Calculations on cubic perovskite CsCaF3 (under biaxial strain of +3% in the (001) plane) with DFT-LDA (remark: doubtful) yield a direction-averaged hole mass mh (harmonic mean) of 3.570 m₀.
With PET-OMAD-S (machine-learned potential), we obtain for ZrHf2N4 (space group R3m) a bulk modulus B0 of 213 GPa.
With GGA-PBEsol, we obtain for NaSi2N3 (space group Cmc21) a maximum first-shell Si–neighbour separation r_max of 1.768 Å.
Calculations on rhombohedral PtCo3GeSi3 (space group R3, rhombohedral) (P = 7.5 GPa) with GGA-PBEsol yield a density of electronic states g(E) within roughly 0.2 eV on either side of the Fermi level of 0.425 states/eV per atom.